cubic perovskite NbSrO3 (Pm-3m)
functional: r2SCAN meta-GGA
net transport spin polarization along the majority-spin direction: 0.0 %